{"formula": "(010) MgNiSi surface", "sg": "Pnma, #62", "case": "film 9.9 angstroms in thickness", "xc": "r2SCAN+rVV10", "surface energy [J/m²]": 1.7}
{"formula": "CaIr2SiGe", "sg": "P4/nmm, #129", "case": "neutral antisite iridium on the germanium sublattice, 30-atom simulation cell", "xc": "r2SCAN", "mean outward shift of the defect site's first shell of neighbours [Å]": 0.068, "largest shift of a host atom [Å]": 0.076}
{"formula": "Fe2BiSbO8", "sg": "Immm", "xc": "PBEsol+U", "remark": "not the ground state", "largest spin moment on one atom [μB]": 4.400}
{"formula": "(110) La2Fe2P2N surface", "sg": "C2/m, #12", "case": "film 3.5 angstroms in thickness", "xc": "PBEsol", "density of states within about 0.2 eV of the Fermi level [states/eV per atom]": 0.791}